{"compound": "InGaZnO4 in the amorphous state", "system": "Ga atom (bonded to 4 O; 3.69 Å from the defect) at interstitial H (charge -1; as H on metal; nearest metals Zn at 1.7 Å, Zn at 1.7 Å, Zn at 2.6 Å, Zn at 2.8 Å and Zn at 3.3 Å)", "method": "r2SCAN", "remark": "not checked against measurements; a learned potential made the glass; usually not the lowest form at this charge; includes a lasting rearrangement of the glass; without the cell's charged background, about 0.2 eV higher per unit of positive charge; with the core hole its sign may differ", "Ga 1s binding energy shift without final-state effects, relative to the Ga average in the defect-free film [eV]": -0.26, "change in the atom's initial-state Ga 1s binding energy on introducing the defect [eV]": -0.03}
{"compound": "wurtzite ZnO co-doped with Li (8.33% of cation sites) and Al (8.33% of cation sites)", "system": "σ = 0, single SQS configuration, Zn40Li4Al4O48", "method": "PBEsol", "remark": "not checked against measurements", "lattice constant a [Å]": 3.210, "lattice constant c [Å]": 5.164}
{"compound": "the aqueous conversion of [RuF3(OH)2(H2O)]⁻ (octahedral, triplet) to [RuF3(OH)2(H2O)]⁻ (octahedral, singlet)", "method": "LC-ωPBE-D3(BJ)/SMD//B3LYP-D4 with no outer waters", "remark": "not checked against measurements", "standard Gibbs energy change at 25 °C [kJ/mol]": 68.9}
{"compound": "AlRe2", "space_group": "#139", "system": "stoichiometric composition", "method": "RPBE + transition-state theory with r2SCAN vibrations", "remark": "the same calculation in r2SCAN missed its lab check on diffusion in compounds; a lower path may exist", "E_a(Al, ∥ c, 300 °C) for net transport, non-tracer [eV]": 6.92, "log10 D_Al (cm²/s) at 100 °C, ∥ c, net transport, not tracer": -91.2, "log10 D_Al (cm²/s) at 300 °C, ∥ c, net transport, not tracer": -58.6, "log10 D_Al (cm²/s) at 400 °C, ∥ c, net transport, not tracer": -49.6}
{"compound": "monoclinic HfO2", "space_group": "#14", "system": "vacancy on the oxygen sublattice paired with substitutional indium on the hafnium site (V_O–In_Hf), charge -2, spin 1/2, on the O site with 3 Hf at a mean 2.08 Å, about C1 symmetry, nucleus: Hf with 7 O at 2.04 to 2.26 Å, 3.57 Å from the atom with the most spin", "method": "DD-PBE0 on HSE06 geometries", "remark": "hardly checked against measurements for such a metal; the orbital term is left out, and may be large; the isotropic part lacks core polarization", "A_iso(¹⁷⁷Hf) [MHz]": 10.2, "axial hyperfine constant b of hafnium-177 with A∥ = a + 2b [MHz]": -0.34}
{"compound": "Ir(111), with a quarter layer of O in fcc hollows (2×2)", "system": "N atom (bonded to 2 C and Sn; one of 2 alike) of intact adsorbed Sn(NMe2)4, coverage 0.98 per nm²", "method": "PBEsol ΔSCF on r2SCAN+rVV10 geometries", "remark": "its lab check passed, but had no case like this; partly dissociated, with a bond stretched by over 18%", "N 1s binding energy (referenced to the Fermi level, calibrated to one measured line) [eV]": 397.51}
{"compound": "zinc-blende Ge0.5Si0.5", "system": "substitutional aluminum on the germanium site (Al_Ge), under the most favourable growth conditions for the dopant, Δμ_Al = 0 eV and Δμ_Ge = 0 eV relative to the elemental phases", "method": "r2SCAN with HSE06 band edges + a hydrogenic model with r2SCAN's band mass", "remark": "not checked against measurements", "formation energy at the VBM for charge state 0 [eV]": 1.02}
{"compound": "As2Se3", "space_group": "#12", "system": "tantalum at an interstitial site (Ta_i)", "method": "HSE06", "closest tantalum–selenium distance, charge state -1 [Å]": 2.36}
{"compound": "Cl substituting for one Al atom at a depth of 1.1 Å in Al-terminated Al3Ti(110)", "system": "optimized geometry has Cl off its nominal site", "method": "BEEF-vdW on rescaled rev-vdW-DF2 geometries", "remark": "the same calculation in rev-vdW-DF2 missed its lab check on pure metals", "substitution energy of Cl for Al (Cl referenced to gas-phase HCl minus ½ H2, Al to solid Al) [eV]": 0.96, "seg. energy (ref. like site at depth 4.0 Å, negative favors this site) [eV]": -0.91}
{"compound": "pair of neutral Xe and Hg atoms in vacuum", "system": "ΔE = E_pair − ΣE_atom, lowest electronic state identified", "method": "scalar-relativistic ωB97M-V", "remark": "not checked against measurements", "E_int at R = 1.5 Å [eV]": 48.24, "E_int at R = 1.6 Å [eV]": 33.51, "E_int at R = 1.8 Å [eV]": 16.71, "E_int at R = 2 Å [eV]": 8.684, "E_int at R = 2.2 Å [eV]": 4.688, "E_int at R = 2.4 Å [eV]": 2.594}
{"compound": "conversion of Ta(NH2)Br* to Ta(HBr)(NH)* on N-terminated ε-TaN(10-11)", "method": "rev-vdW-DF2", "remark": "this method missed its lab check; only an estimate, as no saddle converged", "forward activation barrier from the adsorbed reactant [eV]": 2.67}
{"compound": "polar Pca2₁ phase of Hf0.5Zr0.5O2 with 18.8 cat.% In and compensating vacancies on 4.69% of O sites", "system": "σ = 0, single SQS configuration, Hf13Zr13In6O61", "method": "HSE06 on r2SCAN+rVV10 geometries", "remark": "not checked against measurements; the polar phase is strongly distorted; a more distorted form of the stress-free polar phase is lower", "theoretical band-gap energy (counting any defect levels) [eV]": 4.72}